Relaxed structures from a DFT study of randomly placed F atoms on Ru sites in RuSi (Pm-3m); 6.1 per 100 lattice sites, or 12% of the Ru sites

They can include metastable forms, forms that only their symmetry keeps from distorting, and reference structures, such as a clean host or a free molecule. Many lattices were held, and may come from another functional. Learned potentials proposed many of the starting structures, and made any amorphous part.

A periodic cell (13 F, 93 Ru and 106 Si atoms), relaxed in PBEsol with the lattice free:
212
Lattice="0.032 -11.6116 5.8542 2.883 -5.8028 -11.687 14.674 2.8942 2.9902" pbc="T T T"
Ru 3.05 -5.761 -11.584
Si 4.313 -7.321 -10.281
Si 10.233 -4.356 -10.181
Ru 5.812 -8.771 -8.816
Ru 2.872 -8.657 -8.807
Ru 8.761 -5.861 -8.705
Ru 2.903 -5.81 -8.74
Ru 5.829 -5.754 -8.718
Ru 11.659 -5.808 -8.714
Si 16.134 -4.349 -7.357
Si 4.354 -10.165 -7.302
Si 7.279 -10.154 -7.283
Si 4.254 -4.434 -7.327
Si 13.229 -4.274 -7.321
Si 10.214 -7.264 -7.246
Si 13.14 -7.253 -7.221
Si 4.451 -7.19 -7.249
Si 7.23 -7.168 -7.217
Si 7.312 -4.437 -7.21
Si 10.23 -4.351 -7.234
Si 4.597 -13.271 -6.972
F 6.083 -3.499 -6.36
F 5.789 -14.427 -5.865
Ru 8.79 -11.533 -5.886
Ru 2.896 -8.719 -5.891
Ru 5.829 -8.636 -5.908
Ru 2.782 -14.464 -5.78
Ru 2.899 -11.595 -5.829
Ru 11.696 -11.626 -5.818
Ru 8.759 -8.669 -5.819
Ru 11.687 -8.728 -5.779
Ru 14.633 -8.723 -5.805
Ru 17.552 -8.586 -5.754
Ru 2.834 -5.847 -5.842
Ru 8.749 -5.761 -5.779
Ru 11.702 -5.798 -5.79
Ru 14.63 -5.814 -5.789
Ru 2.971 -2.937 -5.806
Ru 11.777 -2.923 -5.798
Ru 14.672 -2.937 -5.78
Ru 8.868 -2.827 -5.735
Ru 5.83 -11.507 -5.628
F 5.617 -5.296 -5.09
Si 6.877 -13.435 -4.749
Si 13.151 -13.139 -4.381
Si 10.295 -13.042 -4.41
Si 4.338 -10.135 -4.355
Si 4.326 -7.333 -4.404
Si 7.347 -7.275 -4.398
Si 10.27 -7.251 -4.357
Si 1.459 -4.36 -4.353
Si 4.336 -4.297 -4.358
Si 7.397 -16.012 -4.328
Si 4.404 -15.92 -4.33
Si 10.158 -10.249 -4.294
Si 13.145 -10.169 -4.347
Si 16.052 -10.117 -4.255
Si 13.171 -7.257 -4.347
Si 16.095 -7.265 -4.34
Si 13.193 -4.376 -4.327
Si 16.1 -4.373 -4.325
Si 10.232 -4.256 -4.259
Si 10.294 -1.517 -4.311
Si 13.211 -1.45 -4.331
Si 16.12 -1.488 -4.343
Si 4.314 -12.952 -4.229
Si 7.413 -10.279 -4.238
Si 7.64 -4.098 -4.072
F 14.691 -13.825 -3.061
Ru 5.875 -8.7 -3.056
F 8.441 -12.421 -2.995
Ru 2.898 -8.722 -2.958
Ru 2.924 -14.496 -2.868
Ru 11.663 -14.525 -2.879
Ru 5.837 -14.41 -2.885
Ru 2.784 -11.59 -2.878
Ru 11.689 -11.637 -2.87
Ru 14.577 -11.558 -2.861
Ru 8.793 -8.716 -2.903
Ru 11.704 -8.713 -2.896
Ru 14.619 -8.705 -2.883
Ru 2.996 -5.836 -2.899
Ru 5.947 -5.849 -2.888
Ru 8.84 -5.784 -2.866
Ru 11.735 -5.782 -2.875
Ru 14.651 -5.831 -2.878
Ru 5.756 -3.072 -2.851
Ru 2.849 -2.939 -2.855
Ru 11.72 -2.856 -2.86
Ru 8.741 -14.661 -2.769
Ru 14.623 -2.961 -2.828
Ru 5.652 -11.489 -2.722
F 8.613 -2.181 -2.478
Si 7.358 -12.819 -1.576
Si 4.505 -7.254 -1.551
Si 10.15 -10.255 -1.503
Si 7.361 -10.197 -1.494
Si 7.364 -7.261 -1.479
Si 10.311 -13.06 -1.351
Si 13.151 -13.089 -1.364
Si 4.368 -13.028 -1.354
Si 13.155 -10.178 -1.43
Si 16.078 -10.151 -1.378
Si 4.243 -10.046 -1.389
Si 1.477 -7.347 -1.414
Si 10.272 -7.279 -1.408
Si 16.112 -7.266 -1.418
Si 13.163 -7.25 -1.432
Si 4.358 -4.465 -1.363
Si 7.378 -4.358 -1.423
Si 13.223 -4.364 -1.374
Si 16.094 -4.372 -1.387
Si 10.268 -4.302 -1.433
Si 4.417 -1.464 -1.438
Si 7.408 -1.491 -1.426
Si 13.239 -1.457 -1.361
Si 1.566 -1.372 -1.405
Si 16.179 -13.124 -1.339
Si 1.319 -10.254 -1.319
Si 10.421 -1.402 -1.307
Si 1.708 -4.626 -1.232
Ru 5.89 -8.692 -0.179
Ru 8.723 -11.588 -0.055
F 2.689 -7.697 -0.09
Ru 5.971 -5.78 -0.056
Ru 14.687 0.051 -0.138
Ru 2.849 -11.653 0.035
Ru 14.637 -11.641 0.019
Ru 8.791 -8.745 0.042
Ru 11.708 -8.728 -0.016
Ru 14.6 -8.72 0.026
Ru 8.867 -5.819 0.039
Ru 11.752 -5.814 0.039
Ru 14.661 -5.816 0.022
Ru 2.995 -2.894 0.004
Ru 5.948 -2.866 0.032
Ru 3.07 0.016 0.048
Ru 5.97 0.046 0.048
Ru 8.883 -0.047 0.025
Ru 11.672 -11.624 0.103
Ru 11.782 -2.919 0.074
Ru 14.707 -2.87 0.123
Ru 11.825 -0.01 0.13
Ru 5.799 -11.567 0.161
Ru 8.868 -2.951 0.167
F 3.226 -5.731 1.046
Si 4.145 -10.057 1.197
Si 7.012 -13.316 1.26
Si 1.293 -4.193 1.321
Si 1.347 -10.184 1.419
Si 1.41 -7.621 1.44
Si 7.416 -7.221 1.436
Si 4.4 -4.429 1.412
Si 4.437 -13.16 1.502
Si 13.196 -10.163 1.457
Si 16.09 -10.17 1.505
Si 10.325 -10.094 1.516
Si 10.261 -7.268 1.467
Si 13.183 -7.324 1.483
Si 7.335 -4.355 1.501
Si 10.28 -4.375 1.539
Si 13.197 -4.352 1.512
Si 4.448 -1.461 1.488
Si 7.348 -1.454 1.514
Si 10.304 -1.446 1.539
Si 10.308 1.482 1.521
Si 1.555 -13.034 1.558
Si 7.176 -10.057 1.598
Si 13.267 -1.43 1.627
Si 4.899 -7.739 1.789
Si 12.985 1.767 1.754
F 14.486 -0.151 2.124
F 9.185 -11.96 2.235
F 5.959 -8.98 2.741
Ru 14.791 -11.737 2.89
Ru 2.993 -8.771 2.863
Ru 11.697 -8.644 2.87
Ru 14.498 -5.886 2.886
Ru 5.841 -5.82 2.883
Ru 6.001 -11.845 3.029
Ru 3.016 -11.62 2.961
Ru 8.842 -8.742 2.967
Ru 8.763 -5.819 2.966
Ru 11.647 -5.795 2.956
Ru 5.87 -2.923 2.96
Ru 8.809 -2.905 3.028
Ru 11.733 -2.878 2.979
Ru 11.67 0.036 3.017
Ru 11.924 -11.546 3.057
Ru 14.704 -3.036 3.07
F 14.28 -9.232 3.284
Ru 2.904 -5.918 3.263
Si 7.614 -10.459 4.218
Si 1.466 -10.084 4.344
Si 4.585 -7.351 4.325
Si 4.554 -10.164 4.376
Si 10.306 -10.227 4.382
Si 7.321 -7.334 4.408
Si 10.277 -7.263 4.417
Si 7.323 -4.363 4.415
Si 10.26 -4.359 4.426
Si 13.088 -4.403 4.376
Si 13.256 -1.411 4.431
Si 13.279 -10.124 4.492
Si 13.306 -7.22 4.517
Ru 11.755 -8.749 5.755
F 14.877 -4.99 5.801
Ru 8.841 -8.763 5.867
Ru 11.737 -5.832 5.913
Ru 5.913 -8.64 6.008
Ru 14.696 -8.697 6.115
Si 13.512 -6.915 7.116

A periodic cell (13 F, 93 Ru and 106 Si atoms), relaxed in PBEsol with the lattice free:
212
Lattice="-2.816 5.9053 -11.713 2.9125 -11.671 -5.8107 -14.565 -2.974 0.1113" pbc="T T T"
Si -4.191 -4.315 -16.114
Si -4.263 -7.252 -16
Si -7.168 -7.197 -16.023
Si -1.306 -4.377 -16.01
Si -13.073 -7.41 -15.898
Si -10.035 -7.289 -15.904
F -6.113 -3.204 -15.2
F -0.126 -6.592 -14.653
Ru -2.925 -5.733 -14.593
Ru -8.686 -5.538 -14.633
Ru -2.893 -2.836 -14.645
Ru -11.595 -8.86 -14.492
Ru -11.58 -6.102 -14.454
Ru -14.484 -5.924 -14.468
Ru -5.824 -5.945 -14.509
Ru -14.543 -3.031 -14.503
Ru -8.784 -2.76 -14.537
F -11.463 -3.618 -14.293
F -8.438 -8.323 -14.002
Si -4.434 -1.456 -13.284
Si -1.335 -4.404 -13.199
Si -4.372 -4.288 -13.183
Si -7.267 -1.344 -13.199
Si -7.221 -7.251 -13.126
Si -4.284 -7.248 -13.126
Si -1.4 -7.198 -13.071
Si -10.195 -4.315 -13.076
Si -7.255 -4.332 -13.08
Si -15.898 -1.457 -13.109
Si -13.043 -1.519 -13.14
Si -1.441 -1.424 -13.125
Si -10.291 -1.344 -13.081
Si -7.218 1.531 -13.145
Si -4.299 1.53 -13.144
Si -13.102 -7.438 -13.015
Si -13.12 -4.387 -13.009
Si -10.2 -10.224 -12.934
Si -10.334 -7.404 -12.899
Si -9.979 1.537 -12.937
Si -12.841 -10.113 -12.77
Si -12.785 1.208 -12.842
Ru -5.81 -2.841 -11.776
Ru -8.58 -8.757 -11.715
Ru -5.712 -8.677 -11.663
Ru -2.818 -8.665 -11.658
Ru 0.089 -8.697 -11.684
Ru -8.716 -5.866 -11.692
Ru -5.795 -5.76 -11.672
Ru -2.888 -5.761 -11.685
Ru -8.729 -2.899 -11.67
Ru -2.895 -2.87 -11.727
Ru -5.756 0.061 -11.721
Ru -2.858 0.064 -11.687
F -11.776 0.329 -11.727
Ru -5.754 2.99 -11.706
Ru -14.558 -5.87 -11.561
Ru -11.648 -5.751 -11.63
Ru 0.033 -5.783 -11.594
Ru -14.517 -2.977 -11.576
Ru -14.593 -0.155 -11.619
Ru -8.655 0.041 -11.646
Ru -14.335 2.753 -11.637
Ru -8.608 3.013 -11.599
Ru -2.888 2.997 -11.642
Ru -11.619 -2.856 -11.47
Ru -11.467 3.134 -11.547
F -11.341 -8.595 -10.78
Si -7.184 -10.118 -10.282
Si -4.298 -1.403 -10.266
Si -4.288 4.493 -10.265
Si -4.272 -10.159 -10.202
Si -10.16 -7.272 -10.238
Si -7.216 -7.263 -10.213
Si -1.408 -7.256 -10.193
Si -4.313 -7.227 -10.229
Si -10.158 -4.344 -10.167
Si -7.265 -4.328 -10.242
Si -4.326 -4.322 -10.243
Si -1.449 -4.321 -10.211
Si -10.193 -1.351 -10.221
Si -7.227 -1.437 -10.238
Si -1.408 -1.419 -10.242
Si -15.816 1.381 -10.199
Si -7.169 1.506 -10.245
Si -4.285 1.517 -10.231
Si -1.383 1.462 -10.217
Si -13.104 -10.312 -10.058
Si -13.14 -7.246 -10.122
Si -13.067 -4.372 -10.105
Si -13.018 -1.4 -10.137
Si -10.16 1.528 -10.128
Si -9.912 -10.505 -9.917
Si -12.795 1.647 -9.94
Ru -5.811 -8.766 -8.755
Ru -8.768 -8.659 -8.846
Ru -8.687 -5.774 -8.763
Ru -5.776 -5.791 -8.825
Ru -2.865 -5.789 -8.765
Ru -5.755 -2.858 -8.839
Ru -2.86 -2.879 -8.783
Ru -8.652 0.004 -8.797
Ru -2.841 -0.002 -8.754
Ru -5.738 0.064 -8.796
Ru -2.771 2.831 -8.758
Ru -5.637 3.012 -8.767
Ru -2.895 -8.692 -8.709
Ru 0.033 -8.743 -8.75
Ru -11.607 -5.916 -8.735
Ru 0.048 -5.809 -8.705
Ru -14.495 -2.958 -8.653
Ru -8.677 -2.887 -8.738
Ru 0.041 -2.888 -8.731
Ru -8.535 2.862 -8.742
Ru -11.584 -11.744 -8.614
Ru -11.591 -2.974 -8.579
Ru -14.457 -0.053 -8.624
Ru -11.557 -0.023 -8.604
Ru -11.642 -8.838 -8.53
F -7.951 -11.369 -8.275
Si -7.217 -1.396 -7.373
Si -7.12 -10.198 -7.307
Si -1.544 -10.212 -7.269
Si 1.502 -10.221 -7.259
Si -10.116 -7.32 -7.26
Si -7.224 -7.283 -7.318
Si -4.366 -7.266 -7.318
Si -1.375 -7.264 -7.313
Si 1.48 -7.305 -7.272
Si -7.232 -4.356 -7.294
Si -4.315 -4.297 -7.322
Si -1.417 -4.339 -7.288
Si -4.323 -1.426 -7.278
Si -1.39 -1.394 -7.287
Si -10.021 1.408 -7.295
Si -7.171 1.497 -7.304
Si -4.269 1.506 -7.301
Si -1.359 1.5 -7.291
Si -10.064 -13.172 -7.188
Si -10.192 -10.322 -7.199
Si -13.058 -7.348 -7.182
Si -13.036 -4.435 -7.189
Si -10.128 -4.43 -7.234
Si -13.038 -1.501 -7.175
Si -10.091 -1.467 -7.247
Si -4.156 -9.955 -7.002
Ru -5.696 -5.762 -5.979
Ru -5.801 -11.618 -5.884
Ru -8.702 -8.899 -5.935
Ru 0.044 -8.789 -5.854
Ru -8.586 -5.891 -5.862
Ru -2.851 -5.647 -5.867
Ru -2.819 -2.82 -5.864
Ru -8.604 0.073 -5.908
Ru -5.737 0.119 -5.852
Ru 0.036 -11.675 -5.804
Ru -5.793 -8.694 -5.785
Ru -11.536 -5.952 -5.815
Ru 0.016 -5.851 -5.78
Ru -8.774 -2.879 -5.814
F -5.866 -2.867 -5.824
Ru 0.112 -2.915 -5.806
Ru -2.856 0.061 -5.819
Ru -11.624 -11.769 -5.705
Ru -2.879 -11.6 -5.657
Ru -11.627 -8.852 -5.698
Ru -14.521 -2.959 -5.727
Ru -11.659 -3.025 -5.675
Ru -11.511 -0.052 -5.7
Ru -14.446 -0.04 -5.688
Ru -8.756 -11.852 -5.558
F -2.74 -7.906 -5.296
Si -6.815 -1.866 -4.763
Si -7.239 -10.233 -4.47
Si -4.386 -4.236 -4.461
Si -4.38 -10.121 -4.358
Si 1.44 -7.352 -4.381
Si -10.036 -4.379 -4.449
Si -1.441 -4.335 -4.364
Si -1.42 -1.43 -4.358
Si -1.392 1.459 -4.394
Si -10.23 -10.322 -4.295
Si -1.469 -7.251 -4.284
Si -13.062 -4.475 -4.27
Si -10.142 -1.554 -4.314
Si -4.377 -1.314 -4.27
Si -4.387 1.438 -4.299
Si -7.688 -7.632 -4.153
Si -10.345 -7.504 -4.195
Si -13.081 -7.372 -4.219
Si -7.141 -4.669 -4.216
Si -12.912 -1.466 -4.161
Si -4.903 -6.867 -3.983
F -9.029 -0.681 -3.386
F -6.157 -5.696 -3.066
Ru -9.012 -6.069 -3.026
F -11.897 -5.167 -3.017
Ru -2.932 -5.754 -2.945
Ru -0.023 -5.826 -2.864
Ru -2.947 -2.851 -2.924
Ru -0.061 -2.949 -2.876
Ru -2.87 0.049 -2.89
Ru -8.607 -3.355 -2.756
Ru -14.43 -3.001 -2.826
Ru -11.472 -2.823 -2.783
Ru -5.79 -2.833 -2.762
F -6.906 -0.083 -2.724
Si -1.443 -1.471 -1.457
Si -7.218 -1.326 -1.507
Si -4.394 -1.37 -1.441
Si -13.129 -4.505 -1.265
Si -10.172 -1.549 -1.268
Ru -14.503 -2.965 0.072

A periodic cell (13 F, 93 Ru and 106 Si atoms), relaxed in PBEsol with the lattice free:
212
Lattice="0.0132 -5.8147 11.7292 -8.7102 8.7324 5.8595 -11.6849 -8.7754 -2.9723" pbc="T T T"
Si -10.271 -7.481 -1.517
Ru -11.691 -5.916 -0.074
Ru -8.774 -5.914 -0.096
Ru -5.873 -3.104 -0.065
Ru -8.777 -2.955 -0.055
Ru -11.739 -8.825 0.127
Ru -14.601 -5.904 0.089
Ru -0.282 -0.027 0.236
Si -4.555 -1.554 1.186
Si -10.207 -7.326 1.429
Si -10.203 -4.46 1.387
Si -4.383 -4.492 1.42
Si -13.112 -4.41 1.446
Si -13.118 -1.515 1.422
Si -10.219 -1.496 1.438
Si -7.396 -1.495 1.355
Si -13.173 -7.368 1.474
Si -16.039 -4.356 1.467
Si -7.224 -4.387 1.506
Si -1.515 -1.639 1.481
Si -1.695 1.138 1.843
F -4.879 0.514 2.503
F -5.419 -1.783 2.645
Ru -5.817 -5.879 2.832
Ru -8.724 -8.789 2.868
Ru -11.645 -5.872 2.89
Ru -8.733 -5.863 2.863
Ru -11.639 -2.965 2.891
Ru -8.702 -2.96 2.894
Ru -17.505 -2.896 2.908
Ru -14.575 -2.912 2.907
Ru -11.603 -0.063 2.897
Ru -8.641 -0.061 2.94
Ru -14.512 -0.009 2.874
Ru -8.642 2.823 2.943
Ru -11.626 -8.776 2.997
Ru -14.543 -5.801 2.98
F -17.83 0.772 3.022
Ru -5.812 3.025 3.025
F -3.911 -3.402 3.243
F -3.36 -1.083 3.202
Si -15.836 1.534 4.229
Si -7.279 -7.35 4.269
Si -7.136 -4.275 4.256
Si -18.934 -1.431 4.319
Si -16.097 -1.381 4.278
Si -7.163 1.384 4.341
Si -13.122 1.464 4.293
Si -13.102 -10.191 4.42
Si -10.168 -10.23 4.365
Si -13.067 -7.285 4.443
Si -10.176 -7.287 4.366
Si -4.599 -4.462 4.437
Si -16.018 -4.382 4.384
Si -13.097 -4.379 4.374
Si -10.17 -4.41 4.358
Si -13.082 -1.494 4.351
Si -10.17 -1.493 4.354
Si -7.274 -1.464 4.407
Si -10.138 1.39 4.368
Si -13.119 4.242 4.388
Si -10.139 4.293 4.433
Si -7.258 4.365 4.406
Si -1.374 -1.466 4.535
Si -4.311 1.541 4.509
Si -4.208 -1.364 4.664
Ru -11.635 -11.577 5.713
Ru -8.705 -8.786 5.681
Ru -8.782 -5.869 5.837
F -5.776 -5.94 5.775
Ru -11.678 -5.81 5.832
Ru -17.482 -2.972 5.818
Ru -14.55 -2.952 5.798
Ru -11.612 -2.937 5.804
Ru -8.681 -2.947 5.826
Ru -14.54 -0.065 5.794
Ru -11.609 -0.052 5.822
Ru -5.756 0.078 5.838
Ru -14.548 2.806 5.8
Ru -11.612 2.82 5.796
Ru -8.738 5.815 5.841
Ru -14.532 -8.808 5.939
Ru -11.576 -8.683 5.918
Ru -14.567 -5.871 5.874
Ru -5.758 -2.8 5.863
Ru -17.495 -0.096 5.864
Ru -8.678 -0.019 5.854
Ru -8.688 2.889 5.855
Ru -5.782 2.962 5.922
Ru -2.803 -2.753 5.984
Ru -2.846 0.113 6.023
Ru -11.654 5.697 6.002
Si -6.809 -6.889 6.807
Si -10.226 -10.329 7.237
Si -4.385 -4.395 7.239
Si -16.021 1.384 7.238
Si -13.043 -10.229 7.27
Si -16.008 -7.324 7.34
Si -13.099 -7.324 7.348
Si -1.478 -4.46 7.341
Si -16.013 -4.41 7.29
Si -13.105 -4.405 7.297
Si -10.174 -4.398 7.285
Si -7.278 -4.342 7.283
Si -18.904 -1.532 7.31
Si -15.983 -1.507 7.268
Si -13.088 -1.499 7.268
Si -10.143 -1.489 7.264
Si -7.229 -1.44 7.345
Si -13.084 1.373 7.265
Si -10.148 1.407 7.286
Si -7.226 1.471 7.34
Si -7.268 4.387 7.333
Si -10.17 -7.249 7.373
Si -4.298 -1.457 7.446
Si -4.331 1.493 7.389
Si -10.223 4.327 7.377
F -8.91 -8.395 7.88
Ru -3.138 -6.059 8.521
Ru -11.454 -11.757 8.665
Ru -8.571 -11.576 8.695
Ru -20.335 -2.991 8.734
Ru -17.45 -2.981 8.727
Ru -14.537 -2.95 8.692
Ru -11.613 -2.997 8.723
Ru -8.678 -2.864 8.744
Ru -14.501 -0.045 8.732
Ru -11.595 2.722 8.665
Ru -14.6 -8.778 8.824
Ru -11.708 -8.835 8.827
Ru -17.476 -5.894 8.756
Ru -11.692 -5.894 8.767
Ru -14.572 -5.848 8.781
Ru -5.964 -5.741 8.756
Ru -5.77 -2.881 8.844
Ru -11.579 -0.13 8.801
Ru -8.671 0.027 8.763
Ru -5.754 0.008 8.816
Ru -8.692 2.917 8.772
Ru -5.784 2.905 8.826
Ru -8.748 5.812 8.78
Ru -8.855 -5.703 8.882
Ru -2.852 -3.042 8.861
F -6.936 -8.656 9.03
Si -4.526 -7.398 10.101
Si -7.425 -7.308 10.095
Si -10.174 -10.227 10.182
Si -7.433 -10.215 10.226
Si -10.165 -7.362 10.19
Si -13.125 -7.334 10.239
Si -18.959 -4.454 10.215
Si -16.032 -4.453 10.206
Si -4.388 -4.473 10.202
Si -16.018 -1.546 10.179
Si -13.046 -1.531 10.21
Si -10.074 -1.493 10.165
Si -10.167 1.462 10.203
Si -10.152 4.446 10.189
Si -7.24 4.352 10.249
Si -13.111 -10.265 10.268
Si -16.021 -7.329 10.259
Si -13.012 -4.377 10.26
Si -7.315 -4.364 10.259
Si -10.285 -4.312 10.319
Si -7.215 -1.468 10.262
Si -12.975 1.321 10.339
Si -7.237 1.432 10.269
Si -4.298 -1.543 10.36
Si -1.793 -4.111 10.759
Ru -11.591 3.152 11.473
Ru -6.013 -6.012 11.581
Ru -3.115 -6 11.588
Ru -14.559 -3.054 11.556
Ru -17.468 -2.952 11.63
Ru -14.575 -8.791 11.731
Ru -11.654 -8.797 11.713
Ru -14.576 -5.9 11.697
Ru -11.691 -5.858 11.701
Ru -17.5 -5.83 11.687
Ru -8.744 -2.93 11.707
F -11.84 -1.768 11.685
Ru -14.53 -0.207 11.708
Ru -8.609 -0.071 11.674
Ru -8.7 2.851 11.708
Ru -8.837 -5.832 11.754
Ru -5.815 -3.023 11.804
Ru -5.772 -0.038 11.75
F -2.593 -3.02 11.876
F -11.031 0.432 12.228
Si -19.389 -4.783 12.886
Si -4.135 -4.277 13.038
Si -15.994 -1.649 12.983
Si -13.07 -4.3 13.124
Si -10.266 -4.339 13.066
Si -16.085 -7.212 13.22
Si -7.254 -4.477 13.173
Si -15.882 -4.343 13.161
Si -13.071 -1.651 13.154
Si -7.213 -1.467 13.217
Si -4.339 -1.484 13.223
Si -10.026 -1.568 13.332
Si -13.211 1.058 13.308
Si -10.075 1.547 13.259
Si -7.318 1.51 13.265
Ru -11.531 -3.016 14.618
F -14.256 -1.859 14.57
Ru -8.73 -0.015 14.643
Ru -5.817 0.074 14.685
Ru -11.693 -0.18 14.823
F -9.022 3.175 15.002
Si -10.233 1.428 16.048
Si -7.224 1.523 16.231
